Computed values

LAK on r2SCAN geometries run on amorphous InGaZnO4, O atom (neighbours Zn at 2.09 Å (which has 5 O), In at 2.14 Å (5 O), In at 2.15 Å (4 O), In at 2.15 Å (5 O); 2.48 Å from the defect) at an O vacancy holding two H (charge 0; as two H on metals; the missing O was bonded to 3 In and 1 Zn; nearest metals Zn at 1.9 Å, In at 2.2 Å, In at 2.2 Å, In at 2.3 Å and Zn at 3.0 Å) (remark: such values missed their lab check; a learned potential made the glass) finished: electric quadrupole coupling constant C_Q of the O-17 nucleus = 1.50 MHz, asymmetry parameter η of the electric field gradient tensor = 0.62